Calculated properties

With DFT (PBE), we obtain for Cs4BeAs2 (R-3m) a density of 3.69 g/cm³, an energy above competing phases of -112 meV/atom and a cohesive energy of 2.19 eV/atom. With DFT (r2SCAN), we obtain for Y2SiIBr (P3m1) a density of 4.31 g/cm³, an energy above competing phases of 3 meV/atom and a cohesive energy of 4.58 eV/atom. With r2SCAN+U, we obtain for KCrF6 (R-3) a density of 3.09 g/cm³ and an energy above competing phases of -57 meV/atom. With DFT (r2SCAN), we obtain for EuCuOSe (P4/nmm) a density of 7.34 g/cm³, an energy above competing phases of -54 meV/atom, a cohesive energy of 4.71 eV/atom and a states at Fermi level of 0.89 per eV per atom. Calculations on Mn3Co3Si2 (Im-3m) with DFT (PBE) yield a density of 7.34 g/cm³, an energy above competing phases of 146 meV/atom, a cohesive energy of 4.74 eV/atom and a states at Fermi level of 0.99 per eV per atom. Calculations on LiNbB3H (Imma) (ISPIN = 1) with DFT (r2SCAN) yield a density of 3.96 g/cm³, a cohesive energy of 5.38 eV/atom and a states at Fermi level of 0.09 per eV per atom. Calculations on Na4SnS4 (P-421c) with r2SCAN+rVV10 yield a density of 2.70 g/cm³, an energy above competing phases of -26 meV/atom and a cohesive energy of 3.41 eV/atom. When it is measured, the density is 2.64 g/cm³ (tetragonal, experimental density). Calculations on Re3SbS3 (R-3) with DFT (r2SCAN) yield a density of 9.45 g/cm³, an energy above competing phases of 68 meV/atom and a cohesive energy of 5.23 eV/atom.